Calculated properties

ZnMnGa4Se8 [P-4], calculated at 300 K; r2SCAN+rVV10; median free path of the heat carriers 100 nm; thermal-conductivity-weighted median phonon group velocity 2.1 km/s; median lifetime of heat-carrying phonons 43 ps
Eu(CH3ON)2(HCO2)3 [C2]; r2SCAN meta-GGA; highest lattice vibrational frequency 3559 1/cm; highest LO phonon frequency at Γ 3559 1/cm; first moment of the normalized phonon density of states 981 1/cm; Debye temperature from the first moment of the phonon density of states 1883 K; largest frequency gap in the phonon band structure 1222 1/cm; zero-point energy 182.5 meV atom⁻¹
BaPdAs [P-6m2]; r2SCAN meta-GGA; SC gap 0.11 meV; London magnetic penetration depth 56 nm; coherence length ξ 780 nm; electronic specific heat coefficient γ including electron-phonon enhancement 5.0 mJ/(K² mol of formula units); total DOS at the Fermi level (both spins) 0.47 per eV per atom; plasma frequency ω_p 4.3 eV
NiCr2TiO6 [R3]; r2SCAN+U (remark: without LO-TO splitting); maximum zone-center phonon frequency (no LO-TO splitting) 687 1/cm